Simulation summary

Crystal	Space group	Theory	Result
Hf₂Au₃	P4/nmm	r²SCAN	volume-normalised absorption cross-section of a small spherical particle in water over 400–700 nm 11 μm²/μm³; volume-normalised absorption cross-section of a small spherical particle in water over 700–1350 nm 5.2 μm²/μm³
Cs₂SnF₆	P-3m1	r²SCAN	modulus of elasticity in shear 12.2 GPa; modulus of elasticity 31.5 GPa; Poisson ratio 0.29; density 4.78 g/cm³; bulk modulus under hydrostatic loading 24.6 GPa; universal anisotropy index A^U 0.38
LuNpO4	R-3m	r²SCAN	net magnetization 0.33 μB per atom
K₃H₂Br	P-3m1	r²SCAN+rVV10	K 3p PDOS per atom integrated over occupied states 6.0; potassium 3p band centre (filled states only, valence band top at zero) -12.73 eV; H 1s PDOS per atom integrated over occupied states 1.6; hydrogen 1s band centre (filled states only, valence band top at zero) -0.15 eV; Br 4p PDOS per atom integrated over occupied states 5.8; bromine 4p band centre (filled states only, valence band top at zero) -1.72 eV